DFT results

In the lab, LaCoO3 (phase not stated) shows a saturation moment per atom of 0.14 μB (film, 10 K, epitaxially strained on LSAT(111)). Within WC, LaCoO3 (Imma) (6 GPa) is found to have a magnetic moment of 0.23 μB/atom.

Within DFT-PBEsol, Ir8Pt (I4/mmm) is found to have an elastic constant C33 of 618.7 GPa, an elastic constant C44 of 257.0 GPa, a Poisson's ratio (Hill average) of 0.252, a longitudinal speed of sound in a polycrystal of 5.450 km/s, a transverse speed of sound in a polycrystal of 3.138 km/s and an elastic Debye temperature of 428.9 K.

C2H3AuClN (P21/m) was studied in SevenNet-l3i5+D3(BJ) (machine-learned potential) (remark: without LO-TO splitting), where its highest zone-center phonon equals 3037 cm-1.

Ag3SiTe4 (Pmn21) was studied in SevenNet-l3i5 (machine-learned potential), where its formation energy equals -0.12 eV/atom.

Pd4NiAgSn2 (P4/nmm) (lattice parameters set to Pd4AgAuSn2 values) was studied in DFT-r2SCAN, where its reflectance at 589 nm equals 55.27 %, its refractive index at 589 nm equals 1.605, its extinction coefficient at 589 nm equals 2.751, its refractive index at 193 nm equals 1.621 and its extinction coefficient at 193 nm equals 1.866.

Hf3ScBi2As2 (P3m1) was studied in DFT-PBEsol, where its elastic constant C33 equals 160.2 GPa, its elastic constant C44 equals 95.05 GPa, its Poisson's ratio (Hill average) equals 0.279, its longitudinal speed of sound in a polycrystal equals 4.018 km/s, its transverse speed of sound in a polycrystal equals 2.224 km/s and its elastic Debye temperature equals 262.9 K.

Sc3As2Te (P-3m1) was studied in DFT-HSE06, where its density of states within about 0.2 eV of the Fermi level equals 0.224 states/eV per atom.

Within TPSS, Pt5Cu (Amm2) (remark: doubtful: it includes the strain energy of another functional's geometry) is found to have an energy relative to the Cmmm structure of 82.66 meV/atom.

Fe3MnCo2Ni6 (Pm) was studied in PET-OMat-S (machine-learned potential), where its formation energy equals -0.03 eV/atom.

Within DFT-HSE06, Ca2MoO5 (C2) is found to have a formation energy of -2.65 eV/atom.

LuScGe2O7 (C2) was studied in DFT-r2SCAN, where its shear modulus (Hill average) equals 52.55 GPa, its Young's modulus (Hill average) equals 140.5 GPa, its Poisson's ratio (Hill average) equals 0.337, its longitudinal speed of sound in a polycrystal equals 6.211 km/s and its transverse speed of sound in a polycrystal equals 3.081 km/s.

ZrNb3WN5 (Imm2) was studied in PET-OMat-S (machine-learned potential), where its lowest optical phonon at the zone centre (negative if imaginary) equals -154.7 cm⁻¹.

Within HSE06+BSE, InSbSSe2 (P3m1) (+1% uniaxial deformation along [11-20]) is found to have a median energy of the optical transitions of 3.317 eV.

In5AsSb4 (I-4) was studied in HSE12, where its calculated smallest direct gap equals 0.498 eV.

Within BLYP, Li2SnF6 (P-31m) is found to have a formation energy of -2.82 eV/atom.

Ba2MgUO6 (Fm-3m) was studied in r²SCANh, where its calculated band gap equals 3.32 eV.